alpha-GaN, defect pair of the H interstitial and a Mn substitutional on Ga, charge 0, spin 5/2, about C3v symmetry, nucleus: Mn with 1 H at 1.90 Å and 4 N at 2.00 to 2.46 Å, part of the defect and with the most spin | hybrid DFT (HSE06) (remark: transition-metal guests' couplings missed their lab check; the orbital term is left out, and may be large) | isotropic hyperfine constant a of ⁵⁵Mn: -22.0 MHz | ⁵⁵Mn dipolar HFC constant (A∥ − A_iso)/2: -5.24 MHz